trigonal ordered Ga0.5Al0.5Sb [P3m1], -1% (10-10) biaxial strain by PBEsol → min. optical phonon freq. at Γ (imag. as negative) 29.95 cm⁻¹
NiAs2 [Pa-3], on the lattice of PtAs2 by HSE06 → calculated bandgap 0.0 eV; vs measured: unstrained NiAs2 (β, rammelsbergite, marcasite type, Pnnm): band gap = 0.05 eV (ceramic, approximate thermal gap from 400-500 K data, sintered sample, resistivity versus temperature)
rock-salt MnO [Fm-3m] by PBE (remark: not the ground state) → D(E) averaged from about 0.2 eV below to about 0.2 eV above E_F 0.461 states/eV per atom, ⟨v_F⟩ 3.573 10⁵ m/s, spin polarisation in the vicinity of the Fermi level 42.24 %, max. atomic spin moment m_s 4.212 μB; vs measured: ordered moment = 4.79 μB (for Mn)
CoNiSi2Sb2 [R3m] by MACE-MPA-0 (machine-learned potential) → volume 17 Å³/atom
monoclinic ZnSnO3 (zinc metastannate) [C2/m], -1% strain applied along the [010] axis by rigid-ion Morse (force field) → E_strain 0.921 meV per atom, uniaxial stress σ (positive in tension) -2.440 GPa
tetragonal Pb2InTaO6 (lead indium tantalate) [P4/mmm] by LDA (remark: doubtful) → hole effective mass m_h* harmonically averaged over directions 0.649 m0
rhombohedral LaRh3 [R-3m], at p = 12 GPa by RPBE → D(E) averaged from about 0.4 eV below to about 0.4 eV above E_F 0.940 states/eV per atom
hexagonal MoSi2 (molybdenum disilicide) [P6/mmm] by rSCAN → electronic density of states at the Fermi level N(E_F) 0.463 states/eV per atom